Computed values

| Compound | Symmetry | Theory | Result |
|---|---|---|---|
| brannerite-type MgV2O6 | C2/m | r2SCAN meta-GGA | energy offset between the first and second valence bands 0.15 eV |
| MoOSeCl7 | P-1 | r2SCAN+U+rVV10 | average atomic basin volume of molybdenum from Bader analysis 12.0 Å^3; average atomic basin volume of oxygen from Bader analysis 18.6 Å^3; average atomic basin volume of selenium from Bader analysis 14.4 Å^3; average atomic basin volume of chlorine from Bader analysis 29.0 Å^3 |
| Ca3Mn2Si4O14 | C2/c | r2SCAN+U shifted to the HSE06 gap | photon energy hν at the 1 per micron onset of direct absorption 4.07 eV; calculated absorption edge offset above E_g 0.29 eV; photon energy hν at the 10 per micron onset of direct absorption 4.95 eV; absorption coefficient at 589 nm from direct transitions 0.00 per μm; photovoltaic efficiency limit of a 0.5 μm film from direct optical transitions 0.1 % |
| TlCrBr3 | Pm-3m | r2SCAN+U+rVV10 | barycentre of the filled part of the Br 4p band referenced to the Fermi energy -3.56 eV |